orthorhombic Li6Sr3Ta2O11 (space group Pmma, no. 51)
functional: r²SCAN
bulk over shear modulus: 1.75
longitudinal sound speed: 5.74 km/s
transverse sound speed: 3.27 km/s
mean sound speed: 3.64 km/s
Debye temperature: 478 K
minimum lattice thermal conductivity: 1.3 W/(m K)

orthorhombic CaAgAu (space group Pnma, no. 62)
functional: r²SCAN
energy of formation: -0.58 eV per atom